Compound & Symmetry & System & Functional & Result \\
\hline
PbTi₂O₅ & #59 & - & DFT-r2SCAN & density 5.78 g/cm³; energy above competing phases 39 meV/atom; cohesive energy 6.10 eV/atom \\
BaSrCaMoO₆ & #216 & - & DFT-HSE06 & computed band gap 3.45 eV \\
(11-1)-oriented HfSi₂O₆ surface & #15 & - & HSE06, as a correction to r2SCAN & ionisation energy by HSE06 9.55 eV; electron affinity by HSE06 2.11 eV \\
lithium hexaboride (LiB₆) & #221 & (211) facet & DFT-r2SCAN & work function 4.95 eV \\
tribarium silicate (Ba₃SiO₅) & #140 & - & DFT-r2SCAN & energy of a vacancy of O in a face 5.82 eV \\
(10-11)-oriented Fe₃ZnC surface & #166 & - & DFT-r2SCAN & adsorption energy of whole NH3 in r2SCAN -0.93 eV \\
K₃TeF₇ & #127 & - & r2SCAN+rVV10 & magnetic moment 0.00 μB per atom \\
Cu₂HgSiTeS₃ & #8 & H interstitial defect (Hᵢ) & r2SCAN, against HSE06's band edges & defect's donor level, below the conduction-band bottom 0.37 eV; defect's deepest level, from the nearer band edge 0.37 eV; defect's acceptor level, above the valence-band top 0.84 eV; formation energy of interstitial H⁺ at the valence-band top 0.80 eV \\
Mn₂Pd₃ & #65 & - & DFT-r2SCAN & shear modulus 65 GPa; Young's modulus 171 GPa \\
BiOS & I4/mmm & - & rev-vdW-DF2 & density 7.49 g/cm³; energy above competing phases 41 meV/atom \\
NaInTe₂ & #140 & - & an optimally tuned hybrid with spin-orbit coupling & computed band gap 1.50 eV \\
Pd13Al2 & C2/m & - & DFT-PBEsol & formation energy -0.36 eV per atom \\